Simulation summary

HSE06 hybrid DFT predicts that trigonal Ba2PbTe3 in P-3m1 has a calculated smallest direct gap of 2.303 eV, a shear modulus (Hill average) of 18.91 GPa, a Young's modulus (Hill average) of 47.79 GPa, an elastic constant C11 of 57.25 GPa, an elastic constant C12 of 17.14 GPa and an elastic constant C13 of 26.01 GPa.

PBE0@PBE gives monoclinic AuCl3 in P2_1/c (at p = 4 GPa) a calculated band gap of 2.99 eV.